Calculated properties

AlN(0001) surface precovered with 3/4 ML OH and 1/4 ML H2O atop Al, with 2.0 HF per nm² then adsorbed, in-plane supercell area: 1.00 nm2
functional: r2SCAN+rVV10
remark: a rebuilt layer, which a real surface needn't reach; from a provisional projection; the polar slab has an unscreened field; the starting surface has a lower form
⟨ICOHP⟩ of H–N bonds, added H bound to 1 N: -9.52 eV
mean ICOBI per H–N bond, added H with 1 N neighbours: 0.86

β-Si3N4(0001) surface with OH and NH densities of 6.0 and 6.0 per nm², after 1.3 HCl per nm² were adsorbed, in-plane supercell area: 1.50 nm2
functional: r2SCAN+rVV10
remark: a rebuilt layer, which a real surface needn't reach; from a provisional projection; the starting surface has a lower form
⟨ICOHP⟩ of H–N bonds, added H bound to 1 N: -9.16 eV
mean ICOBI per H–N bond, added H with 1 N neighbours: 0.83